Simulation summary

## (101)-oriented alpha-cristobalite SiO2 with a silanol number of 4.9 OH/nm2 (all single silanols), reaction O-GaEt2* + N2O → O-GaEt(OEt)* + N2 (oxidant's insertion; following O-H* + GaEt3 → O-GaEt2* + C2H6; the grafted Ga is bonded to one O and one OH of the surface), simulation cell of area 1.63 nm²
transition-state theory on rev-vdW-DF2//r2SCAN+rVV10 results
remark: not checked against measurements
log10 reaction rate (s⁻¹ per free site, from the gas, 1 Torr, 100 °C): -16.2
log10 reaction rate (s⁻¹ per free site, from the gas, 1 Torr, 200 °C): -12.1
log10 reaction rate (s⁻¹ per free site, from the gas, 1 Torr, 300 °C): -9.3
log10 reaction rate (s⁻¹ per free site, from the gas, 1 Torr, 400 °C): -7.4
log10(kf/s⁻¹) at 100 °C starting from the adsorbed pre-reaction complex: -8.9
log10(kf/s⁻¹) at 200 °C starting from the adsorbed pre-reaction complex: -4.3

## clean GaAs(111)B-2×2, reaction Zn(C2H5)2(g) → ZnC2H5* + C2H5* (dissociative adsorption) at two atoms of one trimer (bare As and bare As), 1.66 nm² cell
transition-state theory on HSE06-D3(BJ)//r2SCAN+rVV10 results
remark: r2SCAN+rVV10 missed its lab check on barriers
base-10 logarithm of the per-site rate (s⁻¹, per free site) of barrier crossing from the gas at 1 Torr and 400 °C: 0.1
base-10 logarithm of the per-site rate (s⁻¹, per free site) of barrier crossing from the gas at 1 Torr and 550 °C: 0.2
base-10 logarithm of the per-site rate (s⁻¹, per free site) of barrier crossing from the gas at 1 Torr and 700 °C: 0.3
lg(k/s⁻¹), adsorbed state → TS, at 400 °C: 7.7
lg(k/s⁻¹), adsorbed state → TS, at 550 °C: 8.5
lg(k/s⁻¹), adsorbed state → TS, at 700 °C: 9.1

## Si(100)-(2×1):Cl with one Cl on each dimer atom, etch step (*Si)SiCl3 + Br(g) → *Si• + SiBrCl3(g) (Br• breaking the last Si-Si back bond; once the site has reacted with 2 Cl2), cell area 1.18 nm²
transition-state theory on rev-vdW-DF2//r2SCAN+rVV10 results
remark: r2SCAN+rVV10 missed its lab check on barriers; a lower path may exist; includes the strain of a crowded layer; semilocal DFT tends to lower or remove radicals' barriers; without the halogen atom's spin-orbit coupling
log10 of the rate per empty site in s⁻¹ for gas-phase reactant at 1 Torr crossing the barrier at 25 °C: 2.5
log10 of the rate per empty site in s⁻¹ for gas-phase reactant at 1 Torr crossing the barrier at 250 °C: 3.2
log10 of the rate per empty site in s⁻¹ for gas-phase reactant at 1 Torr crossing the barrier at 600 °C: 3.7

## Ge(100)-(2×1), with one SH and one H on each dimer, and every SH on the same side of the row, etch step (*Ge)2(*GeH)Ge(SH) + HCl(g) → (*Ge)2GeCl(SH) + *GeH2 (HCl breaking the Ge-Ge dimer bond), at a site where one Ge atom starts bonded to S at 2.26, Ge at 2.45, Ge at 2.46, Ge at 2.50 Å, 1.28 nm² cell
transition-state theory on RPBE//r2SCAN+rVV10 results
remark: r2SCAN+rVV10 missed its lab check on barriers; a lower path may exist
log10 of the rate per empty site in s⁻¹ for gas-phase reactant at 1 Torr crossing the barrier at 25 °C: -23.4
log10 of the rate per empty site in s⁻¹ for gas-phase reactant at 1 Torr crossing the barrier at 250 °C: -12.1
log10 of the rate per empty site in s⁻¹ for gas-phase reactant at 1 Torr crossing the barrier at 600 °C: -6.0

## hydroxylated α-Al2O3(0001) surface with 15.3 nm⁻² of bridging OH, reaction O-SiH3* + H2O → O-SiH2(OH)* + H2 (co-reactant's ligand exchange; following O-H* + SiH3(NiPr2) → O-SiH3* + HNiPr2; the grafted Si is bonded to one O of the surface), simulation cell of area 1.37 nm²
transition-state theory on RPBE//r2SCAN+rVV10 results
remark: r2SCAN+rVV10 missed its lab check on barriers
log10 reaction rate (s⁻¹ per free site, from the gas, 1 Torr, 100 °C): -18.0
log10 reaction rate (s⁻¹ per free site, from the gas, 1 Torr, 200 °C): -14.0
log10 reaction rate (s⁻¹ per free site, from the gas, 1 Torr, 300 °C): -11.4
log10 reaction rate (s⁻¹ per free site, from the gas, 1 Torr, 400 °C): -9.6
log10(kf/s⁻¹) at 100 °C starting from the adsorbed pre-reaction complex: -10.3
log10(kf/s⁻¹) at 200 °C starting from the adsorbed pre-reaction complex: -5.8

## amorphous Si3N4 with NH2 and NH surface densities of 4.3 and 4.3 nm⁻², etch step (*N)2(*NH)Si(NH2) + HF(g) → (*N)(*NH)SiF(NH2) + *NH (HF breaking the Si-N back bond (to *N), with a neighbouring group of the surface as the proton's relay), at the Si atom initially coordinated to four N atoms at 1.71, 1.71, 1.81 and 1.85 Å, breaking the 1.85 Å bond, 1.16 nm² supercell
transition-state theory on r2SCAN+rVV10 results
remark: this method missed its lab check on barriers; a higher saddle may lie on the way; its edge-sharing tetrahedra may be unusually reactive; one patch of a glass that a learned potential made; one site of one small amorphous model; the saddle covers only a later part of the step; the surface is metastable, as it has a lower form
log10 reaction rate (s⁻¹ per free site, from gas, 1 Torr, 250 °C): 1.0
log10 reaction rate (s⁻¹ per free site, from gas, 1 Torr, 600 °C): 1.2
base-10 log of the barrier-crossing rate constant (s⁻¹) at 25 °C, intermediate as initial state: -2.2
base-10 log of the barrier-crossing rate constant (s⁻¹) at 250 °C, intermediate as initial state: 4.3
base-10 log of the barrier-crossing rate constant (s⁻¹) at 600 °C, intermediate as initial state: 7.8

## otherwise H-covered InN(0001), reaction NH3(g) + C2H5* → NH2* + C2H6(g) (exchange with a surface group; the molecule's H atom bonds to the surface group's C atom, and the rest of the molecule stays on the surface) at a surface In atom, H on three top atoms in four, a neighbouring In bears H, 1.30 nm² cell
transition-state theory on rev-vdW-DF2//r2SCAN+rVV10 results
remark: not checked against measurements
base-10 logarithm of the per-site rate (s⁻¹, per free site) of barrier crossing from the gas at 1 Torr and 400 °C: 2.4
base-10 logarithm of the per-site rate (s⁻¹, per free site) of barrier crossing from the gas at 1 Torr and 550 °C: 2.4
base-10 logarithm of the per-site rate (s⁻¹, per free site) of barrier crossing from the gas at 1 Torr and 700 °C: 2.4
lg(k/s⁻¹), adsorbed state → TS, at 400 °C: 2.8
lg(k/s⁻¹), adsorbed state → TS, at 550 °C: 4.5
lg(k/s⁻¹), adsorbed state → TS, at 700 °C: 5.7

## clean In0.5Ga0.5As(110), etch step CH3F(g) → CH3 (on 1 As) + F (on 1 Ga) (CH3F breaking its C-F bond), in-plane cell area of 1.46 nm²
transition-state theory on r2SCAN+rVV10 results
remark: not checked against measurements; the alloy is an ordered stand-in
log10 reaction rate (s⁻¹ per free site, from gas, 1 Torr, 25 °C): -1.6
log10 reaction rate (s⁻¹ per free site, from gas, 1 Torr, 250 °C): -0.2
log10 reaction rate (s⁻¹ per free site, from gas, 1 Torr, 600 °C): 0.8
log₁₀[k(25 °C)/s⁻¹] for reaction from the adsorbed complex: 0.2
log₁₀[k(250 °C)/s⁻¹] for reaction from the adsorbed complex: 4.6
log₁₀[k(600 °C)/s⁻¹] for reaction from the adsorbed complex: 7.0